Computed values

an O vacancy in amorphous InGaZnO4 of low density (5.24 g/cm³), 168-atom sample no. 6 / r2SCAN meta-GGA (remark: a learned potential made the glass; not checked against measurements; the RPA puts such levels lower in energy; corrected for the glass's own relaxation) / energy separation E_C − E_T for the +2/0 transition between the lowest-energy sites of the two charge states -0.06 eV